Simulation summary

With r²SCAN, we obtain for YPd$_2$Au$_3$ [Imm2] a colour CIELAB (L*) of 81, a colour CIELAB (a*) of 2, a colour CIELAB (b*) of 2 and a colour CIELAB (C*) of 2.